Calculations on NbVW2 (P4/mmm) with HSE06 yield a lowest optical phonon at the zone centre (negative if imaginary) of 102.5 cm⁻¹.
Calculations on PdSnIn2 (No. 65) with LDA (remark: doubtful: it relaxed to a cell whose proportions differ from the given one's by over 8%) yield a volume of 23 Å³ per atom.
Calculations on TiW2 (No. 227) with optB88-vdW yield a volume of 17 Å³ per atom.
With r²SCAN, we obtain for Li3Tl (No. 225) (pressure: 3 GPa) a density of states within about 0.2 eV of the Fermi level of 0.341 states/eV per atom and a mean Fermi velocity of 9.491 10⁵ m/s.